Formula & Case & Method & Mean distance from N to 3 O neighbours (for the defect's N) [Å] \\
\hline
monoclinic hafnium(IV) oxide & N$_{\mathrm{i}}$–Nb$_{\mathrm{Hf}}$, q = +4, point group C1 & RPBE at r2SCAN's lattice & 1.430 \\